BaLaCu<sub>2</sub>Sb<sub>2</sub> (P-3m1)
functional: r²SCAN
calculated density: 6.640 g/cc
average nearest-neighbour interatomic distance: 2.867 Å
unit cell dimension a: 4.480 Å
lattice constant c: 9.306 Å
average of the 3 shortest interatomic distances from the Cu site: 2.598 Å

Na<sub>2</sub>MgSnSe<sub>4</sub> (I-4), at 0.5 GPa
functional: r²SCAN
low-frequency dielectric constant: 7.8

Cd1 Cu2 Ge1 S1 Se3 (#8), at 3 GPa
functional: GGA-PBEsol
frequency of the lowest Γ-point optical mode (negative values denote imaginary frequencies): 39.46 cm^-1

wurtzite-derived beryllium silicon nitride, +1.6% biaxial strain in the (001) plane
functional: G0W0+BSE
refractive index at λ = 589 nm from the Bethe–Salpeter equation: 2.120

Ta<sub>2</sub>V (P4/nmm), on the lattice of Ta2Mo
functional: r²SCAN
frequency of the lowest Γ-point optical mode (negative values denote imaginary frequencies): 51.40 cm^-1

CuAgB2S2Se2 (C2), -1.6% biaxial strain in the (010) plane
functional: r²SCAN
distance from B to its farthest first-shell neighbor: 2.102 Å
strain along the (010) plane normal: 2.052 %

ordered ZnS<sub>0.8</sub>Te<sub>0.2</sub> (R3m), at 1.5 GPa
functional: r²SCAN
remark: without LO-TO splitting
top zone-centre optical mode: 348 cm^-1

Ir<sub>3</sub>Au (Cmmm)
functional: CHGNet 0.3.0 (machine-learned potential)
mean atomic volume: 15.4 A^3/atom

Ag<sub>2</sub>ScAlO<sub>4</sub> (P-3m1), 1 + 1 superlattice
functional: SCAN
m<sub>e</sub>*: 0.51 m_0

Hf<sub>2</sub>WS<sub>3</sub>Te<sub>3</sub> (P3m1)
functional: LDA (VWN)
electronic DOS in a window of about ±0.2 eV centered on the Fermi energy: 0.322 states/eV per atom

ZrCu<sub>4</sub>ZnAl<sub>2</sub> (P4/mmm)
functional: MACE-MPA-0 (machine-learned potential)
mean atomic volume: 14.4 A^3/atom

BaCd<sub>2</sub>O<sub>3</sub> (P-3m1)
functional: N12-SX
computed min. direct gap: 2.326 eV

K<sub>4</sub>NiP<sub>2</sub>S<sub>8</sub> (P-1)
functional: BEEF-vdW
enthalpy of formation: -0.92 eV/atom

Ge<sub>2</sub>SSe<sub>2</sub>Te (P3m1)
functional: SCAN+rVV10
electronic DOS in a window of about ±0.2 eV centered on the Fermi energy: 0.435 states/eV per atom

GaBr2 (C2/m)
functional: r²SCAN+D3(BJ)
highest Γ-point phonon frequency of the simulation cell: 327.2 cm^-1

Co<sub>2</sub>PtNi (I4/mmm), -1% biaxial strain in the (100) plane
functional: r²SCAN
magnetization M: 1.26 μB per atom